DFT results

| Formula | Space group | Method | Result |
|---|---|---|---|
| tetragonal GeIr5Sc2Si2 | P4/mbm | r²SCAN | average interband ε₂ between 800 and 2500 nm 19 |
| monoclinic AcK2PuTe4 | P2/m | r²SCAN+rVV10 shifted to the HSE06 gap | n(0) 2.30; optical dielectric constant 5.30; n at 589 nm 2.48; optical anisotropy Δn in the long-wavelength limit 0.163; Δn at 589 nm 0.246; threshold energy for direct absorption of 1 per micrometer 2.39 eV |
| orthorhombic BNi2Rh | Cmcm | r²SCAN | interband contribution to ε_2 at 3 eV 11; interband contribution to ε_2 at 5 eV 6.7 |
| monoclinic Ca2LaNaO4 | P2/m | r²SCAN shifted to the HSE06 gap | real part of the refractive index at 589 nm with the electric field 36° off the a axis 1.86; b-axis refractive index at 589 nm 1.89; refractive index n for 589 nm light polarised at 19° to the c axis 1.93 |
| Cs3Hg2CdCl9 | P-3m1 | r²SCAN+rVV10 | hull distance 7 meV atom⁻¹; energy of cohesion 2.75 eV per atom; ρ_calc 4.68 g/cm^3; E_form (SOC) -1.611 eV per atom |
| hexagonal ordered Sr0.5Ca0.5Ni2Si | P-6m2 | r²SCAN | reflectivity at 450 nm 48 %; reflectivity at 550 nm 45 %; reflectivity at 633 nm 49 %; reflectivity at 650 nm 51 % |
| monoclinic O3Rb2Zn2 | C2/m | r²SCAN | effective electron mass at 14° to the ab-plane normal 0.43 m_e; electron effective mass perpendicular to that direction 0.30 m_e |
| monoclinic Ag2I4MoO14 | C2/c | r²SCAN | minimum Mo–O interatomic distance 1.72 Å; minimum I–O interatomic distance 1.80 Å; minimum Ag–O interatomic distance 2.40 Å |
| LaNi5Al7 | Imm2 | r²SCAN | electronic density of states at the Fermi level N(E_F) 0.35 per eV per atom |
| Sr2AsH | P21/c | r²SCAN+rVV10 | electron effective mass along [101] 0.56 m_e; b-axis electron effective mass 1.3 m_e; electron effective mass along [10−1] 2.4 m_e |
| Fe2Ge3 | R-3c | r²SCAN | largest sphere-integrated spin magnetisation 1.85 Bohr magnetons; E(best non-AM order) − E(best AM order) -49 meV per magnetic atom |
| monoclinic Na3Sb2ScTe6 | C2/m | r²SCAN+rVV10 | average electron effective mass 0.57 m_e |